Calculated properties

Q: What does r2SCAN give for Ca2Pt4CuAs3 (No. 115)?
A: The electrons per atom (filled shells, Pt 5d) is 9.0, the band centre from the Fermi level (filled shells, Pt 5d) is -3.78 eV, the electrons per atom (filled shells, Cu 3d) is 9.8, the band centre from the Fermi level (filled shells, Cu 3d) is -2.66 eV, the electrons per atom (filled shells, As 4s) is 1.7 and the band centre from the Fermi level (filled shells, As 4s) is -12.20 eV.

Task: estimate the r2SCAN result for YHfCo2Zn (No. 44).
Answer: electrons per atom (filled shells, Y 4d) 2.5, band centre from the Fermi level (filled shells, Y 4d) -2.39 eV, electrons per atom (filled shells, Hf 5d) 3.1, band centre from the Fermi level (filled shells, Hf 5d) -2.09 eV, electrons per atom (filled shells, Co 3d) 7.9 and band centre from the Fermi level (filled shells, Co 3d) -1.95 eV

Q: What does r2SCAN give for NbNiIn (No. 216)?
A: The electrons per atom (filled shells, In 5p) is 2.4 and the band centre from the valence band top (filled shells, In 5p) is -2.44 eV.

Task: estimate the r2SCAN result for Ni9Ge2Sb (No. 123).
Answer: electrons per atom (filled shells, Sb 5s) 1.6, band centre from the Fermi level (filled shells, Sb 5s) -11.19 eV, electrons per atom (filled shells, Sb 5p) 3.5 and band centre from the Fermi level (filled shells, Sb 5p) -5.71 eV

Task: estimate the r2SCAN result for Hf2MnCo (No. 225).
Answer: electrons per atom (filled shells, Hf 5d) 3.2, band centre from the Fermi level (filled shells, Hf 5d) -2.28 eV, electrons per atom (filled shells, Mn 3d) 6.0, band centre from the Fermi level (filled shells, Mn 3d) -1.18 eV, electrons per atom (filled shells, Co 3d) 7.8 and band centre from the Fermi level (filled shells, Co 3d) -2.25 eV

Q: What does r2SCAN give for BaLa2IrO6(O2) (P2/m)?
A: The electrons per atom (filled shells, Ir 5d) is 6.0, the band centre from the valence band top (filled shells, Ir 5d) is -4.87 eV, the electrons per atom (filled shells, O 2p) is 4.7 and the band centre from the valence band top (filled shells, O 2p) is -2.86 eV.

Q: What does r²SCAN+rVV10 give for Rb3BiBr6 (No. 62)?
A: The electrons per atom (filled shells, Rb 4p) is 6.0, the band centre from the valence band top (filled shells, Rb 4p) is -9.46 eV, the electrons per atom (filled shells, Bi 6s) is 2.0, the band centre from the valence band top (filled shells, Bi 6s) is -9.22 eV, the electrons per atom (filled shells, Bi 6p) is 2.0 and the electrons per atom (filled shells, Br 4p) is 5.6.

Q: What does r2SCAN give for Mg2Pt3Zn2 (C2/m)?
A: The electrons per atom (filled shells, Pt 5d) is 9.4, the band centre from the Fermi level (filled shells, Pt 5d) is -3.24 eV, the electrons per atom (filled shells, Zn 3d) is 10 and the band centre from the Fermi level (filled shells, Zn 3d) is -7.14 eV.

Task: estimate the r2SCAN result for AgV3O8 (No. 164).
Answer: electrons per atom (filled shells, Ag 4d) 9.9, band centre from the valence band top (filled shells, Ag 4d) -1.02 eV, electrons per atom (filled shells, V 3d) 2.9, band centre from the valence band top (filled shells, V 3d) -3.97 eV, electrons per atom (filled shells, O 2p) 4.7 and band centre from the valence band top (filled shells, O 2p) -2.91 eV

Task: estimate the r2SCAN result for KBi(NO3)Cl3 (P21/c).
Answer: electrons per atom (filled shells, K 3p) 6.0, band centre from the valence band top (filled shells, K 3p) -11.28 eV, electrons per atom (filled shells, Bi 6s) 2.0, band centre from the valence band top (filled shells, Bi 6s) -8.51 eV, electrons per atom (filled shells, Bi 6p) 1.4 and band centre from the valence band top (filled shells, Bi 6p) -2.83 eV

Q: What does r2SCAN give for LaCo4Sn12 (No. 204)?
A: The electrons per atom (filled shells, La 5d) is 2.4, the band centre from the Fermi level (filled shells, La 5d) is -2.47 eV, the electrons per atom (filled shells, La 4f) is 0.2, the band centre from the Fermi level (filled shells, La 4f) is -1.35 eV, the electrons per atom (filled shells, Co 3d) is 8.0 and the band centre from the Fermi level (filled shells, Co 3d) is -1.63 eV.

Task: estimate the r2SCAN result for Y3RhGa3Sn2 (P-62m).
Answer: electrons per atom (filled shells, Y 4d) 2.1, band centre from the Fermi level (filled shells, Y 4d) -2.62 eV, electrons per atom (filled shells, Rh 4d) 8.3, band centre from the Fermi level (filled shells, Rh 4d) -2.96 eV, electrons per atom (filled shells, Ga 4s) 1.1 and band centre from the Fermi level (filled shells, Ga 4s) -6.97 eV

Task: estimate the r²SCAN+rVV10 result for La3PdN (No. 10).
Answer: electrons per atom (filled shells, La 5d) 1.9, band centre from the Fermi level (filled shells, La 5d) -1.86 eV, electrons per atom (filled shells, La 4f) 0.2, band centre from the Fermi level (filled shells, La 4f) -2.01 eV, electrons per atom (filled shells, Pd 4d) 9.2 and band centre from the Fermi level (filled shells, Pd 4d) -3.31 eV

Q: What does r2SCAN give for Zr2TiNi2Pd2As4 (Pm)?
A: The electrons per atom (filled shells, Pd 4d) is 9.2, the band centre from the Fermi level (filled shells, Pd 4d) is -3.70 eV, the electrons per atom (filled shells, As 4s) is 1.6, the band centre from the Fermi level (filled shells, As 4s) is -12.07 eV, the electrons per atom (filled shells, As 4p) is 3.8 and the band centre from the Fermi level (filled shells, As 4p) is -4.22 eV.

Q: What does r²SCAN+rVV10 give for NaLiSnBr4 (Imma)?
A: The electrons per atom (filled shells, Sn 5s) is 2.0, the band centre from the valence band top (filled shells, Sn 5s) is -4.99 eV, the electrons per atom (filled shells, Sn 5p) is 1.4, the electrons per atom (filled shells, Br 4p) is 5.5 and the band centre from the valence band top (filled shells, Br 4p) is -2.34 eV.

Q: What does r2SCAN give for TaNbMoCr (No. 216)?
A: The electrons per atom (filled shells, Cr 3d) is 5.1 and the band centre from the Fermi level (filled shells, Cr 3d) is -1.55 eV.

Q: What does r2SCAN give for Pd3GaO6 (No. 65)?
A: The electrons per atom (filled shells, Pd 4d) is 8.2, the band centre from the Fermi level (filled shells, Pd 4d) is -3.91 eV, the electrons per atom (filled shells, Ga 4s) is 0.6, the band centre from the Fermi level (filled shells, Ga 4s) is -6.88 eV, the electrons per atom (filled shells, Ga 4p) is 0.7 and the band centre from the Fermi level (filled shells, Ga 4p) is -5.12 eV.

Task: estimate the r2SCAN result for NiRhCu6 (No. 123).
Answer: electrons per atom (filled shells, Ni 3d) 9.0, band centre from the Fermi level (filled shells, Ni 3d) -1.24 eV, electrons per atom (filled shells, Rh 4d) 8.7, band centre from the Fermi level (filled shells, Rh 4d) -2.16 eV, electrons per atom (filled shells, Cu 3d) 9.8 and band centre from the Fermi level (filled shells, Cu 3d) -2.74 eV

Task: estimate the r²SCAN+rVV10 result for C4H9NO3 (No. 19).
Answer: electrons per atom (filled shells, N 2p) 4.0 and band centre from the valence band top (filled shells, N 2p) -6.67 eV

Task: estimate the r2SCAN result for Ti4C3As (No. 194).
Answer: electrons per atom (filled shells, Ti 3d) 2.8, band centre from the Fermi level (filled shells, Ti 3d) -3.10 eV, electrons per atom (filled shells, C 2p) 3.4, band centre from the Fermi level (filled shells, C 2p) -3.36 eV, electrons per atom (filled shells, As 4s) 1.6 and band centre from the Fermi level (filled shells, As 4s) -11.51 eV

Q: What does r²SCAN+rVV10 give for LiCa2LaTe4 (No. 10)?
A: The electrons per atom (filled shells, La 5d) is 1.9, the electrons per atom (filled shells, La 4f) is 0.2, the band centre from the valence band top (filled shells, La 4f) is -1.13 eV, the electrons per atom (filled shells, Te 5s) is 1.8, the band centre from the valence band top (filled shells, Te 5s) is -10.05 eV and the electrons per atom (filled shells, Te 5p) is 5.1.

Q: What does r2SCAN give for Bi2Mo2O7(TeO3)2 (P-1)?
A: The electrons per atom (filled shells, Te 5s) is 1.4, the band centre from the valence band top (filled shells, Te 5s) is -7.81 eV, the electrons per atom (filled shells, Te 5p) is 1.9, the band centre from the valence band top (filled shells, Te 5p) is -3.93 eV, the electrons per atom (filled shells, O 2p) is 4.9 and the band centre from the valence band top (filled shells, O 2p) is -2.56 eV.

Task: estimate the r²SCAN+rVV10 result for C3H9Al3NO14P3 (No. 9).
Answer: electrons per atom (filled shells, N 2p) 2.8, band centre from the valence band top (filled shells, N 2p) -3.82 eV, electrons per atom (filled shells, H 1s) 0.6, band centre from the valence band top (filled shells, H 1s) -4.89 eV, electrons per atom (filled shells, Al 3p) 0.7 and band centre from the valence band top (filled shells, Al 3p) -5.40 eV

Task: estimate the r²SCAN+U result for CsAlVO(PO4)2·H2O (No. 14).
Answer: electrons per atom (filled shells, Cs 5p) 6.0, band centre from the valence band top (filled shells, Cs 5p) -7.15 eV, electrons per atom (filled shells, Al 3p) 0.7, band centre from the valence band top (filled shells, Al 3p) -6.60 eV, electrons per atom (filled shells, V 3d) 3.0 and band centre from the valence band top (filled shells, V 3d) -3.15 eV

Q: What does r²SCAN+U give for MnRhO4 (P21/c)?
A: The electrons per atom (filled shells, Mn 3d) is 4.8, the band centre from the Fermi level (filled shells, Mn 3d) is -4.97 eV, the electrons per atom (filled shells, Rh 4d) is 6.9, the band centre from the Fermi level (filled shells, Rh 4d) is -3.69 eV, the electrons per atom (filled shells, O 2p) is 4.9 and the band centre from the Fermi level (filled shells, O 2p) is -4.25 eV.

Q: What does r²SCAN+rVV10 give for Y9C4OI8 (No. 59)?
A: The electrons per atom (filled shells, Y 4d) is 1.7, the band centre from the Fermi level (filled shells, Y 4d) is -3.16 eV, the electrons per atom (filled shells, C 2p) is 3.4, the band centre from the Fermi level (filled shells, C 2p) is -2.01 eV, the electrons per atom (filled shells, O 2p) is 4.8 and the band centre from the Fermi level (filled shells, O 2p) is -5.90 eV.

Q: What does r2SCAN give for Ba3Cu3Zn8 (No. 71)?
A: The electrons per atom (filled shells, Ba 5p) is 6.0, the band centre from the Fermi level (filled shells, Ba 5p) is -14.01 eV, the electrons per atom (filled shells, Cu 3d) is 9.8, the band centre from the Fermi level (filled shells, Cu 3d) is -2.99 eV, the electrons per atom (filled shells, Zn 3d) is 10 and the band centre from the Fermi level (filled shells, Zn 3d) is -7.38 eV.

Q: What does r2SCAN give for CsTlTcF6 (No. 102)?
A: The electrons per atom (filled shells, Cs 5p) is 5.9, the band centre from the valence band top (filled shells, Cs 5p) is -6.67 eV, the electrons per atom (filled shells, Tl 6s) is 1.9, the band centre from the valence band top (filled shells, Tl 6s) is -3.19 eV, the electrons per atom (filled shells, Tl 6p) is 0.3 and the band centre from the valence band top (filled shells, Tl 6p) is -4.52 eV.

Task: estimate the r2SCAN result for TiAuIn (No. 216).
Answer: electrons per atom (filled shells, Ti 3d) 2.8, band centre from the valence band top (filled shells, Ti 3d) -1.34 eV, electrons per atom (filled shells, Au 5d) 9.4, band centre from the valence band top (filled shells, Au 5d) -5.38 eV, electrons per atom (filled shells, In 5s) 1.3 and band centre from the valence band top (filled shells, In 5s) -5.70 eV

Task: estimate the r2SCAN result for Mg4Ir7P6 (No. 229).
Answer: electrons per atom (filled shells, Ir 5d) 8.0, band centre from the Fermi level (filled shells, Ir 5d) -3.79 eV, electrons per atom (filled shells, P 3p) 3.8 and band centre from the Fermi level (filled shells, P 3p) -5.58 eV

Q: What does r2SCAN give for Ca4Ni3In16 (No. 123)?
A: The electrons per atom (filled shells, Ni 3d) is 8.9, the band centre from the Fermi level (filled shells, Ni 3d) is -1.93 eV, the electrons per atom (filled shells, In 5s) is 1.2, the band centre from the Fermi level (filled shells, In 5s) is -5.56 eV, the electrons per atom (filled shells, In 5p) is 2.2 and the band centre from the Fermi level (filled shells, In 5p) is -3.06 eV.

Q: What does r2SCAN give for Sr2Pd2Pt (C2/c)?
A: The electrons per atom (filled shells, Pd 4d) is 9.6, the band centre from the Fermi level (filled shells, Pd 4d) is -2.60 eV, the electrons per atom (filled shells, Pt 5d) is 9.4 and the band centre from the Fermi level (filled shells, Pt 5d) is -2.47 eV.